Calculated properties

Compound; Symmetry; observed; Functional; Calculated band gap [eV]
Zr2Be17 intermetallic; R-3m, #166; -; DFT-r2SCAN; 0.00
CuCrO4 (copper chromium oxide); Cmcm, #63; -; r2SCAN+U+rVV10; 1.75
Cs4MgGa2As4; I222; -; HSE06+D3; 1.34
ordered HfGe0.5Si0.5O4; I-4m2, #119; -; DD-r2SCANH with spin-orbit coupling; 8.19
Li4Ag5CuCd4In10S24; P-4, #81; -; DD-r2SCANH with spin-orbit coupling; 1.14
B2O3-I; -; band gap 9.0 eV (α, hexagonal); DFT-HSE06; 8.46
PbTa7O19 (lead tantalum oxide); P-6c2, #188; -; DFT-HSE06; 0.00
InGaSe3; P31c; -; DFT-HSE06; 1.22
CdSiP2; I-42d, #122; band gap 2.21 eV (chalcopyrite, 300 K, pseudodirect, undoped); HSE06 with spin-orbit coupling; 2.00
YScTiO5 (yttrium scandium titanium oxide); Pnma, #62; -; DFT-HSE06; 5.17
Ba3TiO5 (barium titanium oxide); P4/nmm, #129; -; DFT-r2SCAN; 0.07
Ca2MgSe2F2; R-3m; -; DFT-HSE06; 3.75